| crystal | symmetry | functional | result |
|---|---|---|---|
| C₃H₂O₄ | P4₁2₁2, #92 | r²SCAN+rVV10 shifted to the HSE06 gap | E_onset (direct absorption, α = 1/μm) 5.44 eV; computed energy difference ΔE (absorption onset minus band gap) 0.01 eV; E_onset (direct absorption, α = 10/μm) 6.14 eV; direct absorption coefficient at 589 nm 0.00 per μm; ideal solar cell efficiency for a 0.5 μm thick absorber with direct absorption only 0.0 % |
| GaAl₂As₃ | Cc, #9 | r²SCAN | Pugh's ratio B/G 1.64; longitudinal elastic wave velocity (v_l) 5.67 km s⁻¹; shear wave velocity 3.29 km s⁻¹; average sound velocity 3.65 km s⁻¹; T_D 383 K; lower limit of lattice thermal conductivity 0.85 W m-1 K-1 |
| Sc₄Ir₇Si₆ | Im3̄m, #229 | r²SCAN | average QTAIM charge of Sc 1.70 e; average QTAIM charge of Ir -1.38 e; average QTAIM charge of Si 0.48 e |
| CaSnRuO₆ | P3̄1c, #163 | r²SCAN | electric field gradient (EFG) V_zz at ruthenium nuclei 3.73 ×10²¹ V/m²; ruthenium electric field gradient (EFG) asymmetry parameter 0.00; magnitude of the Ru quadrupole coupling constant 41.5 MHz; Ru NQR frequency ν_NQR (highest line) 12.4 MHz; electric field gradient (EFG) V_zz at oxygen nuclei 4.49 ×10²¹ V/m²; oxygen electric field gradient (EFG) asymmetry parameter 0.56 |